DFT results

Cu(hfac)(vtms) adsorbed on Al-terminated θ-CuAl2(001) precovered with 1.6 CH3CH(CH2)CH3 per nm², 1.83 nm² cell, hfac: hexafluoroacetylacetonate, vtms: vinyltrimethylsilane, SiC5H12 | rev-vdW-DF2 (remark: the layer has a lower arrangement that the search missed) | Cu–O bond length in the adsorbate: 2.08 angstrom | longest O–C bond in the adsorbed species: 1.42 angstrom | longest C–F bond in the adsorbed species: 1.37 angstrom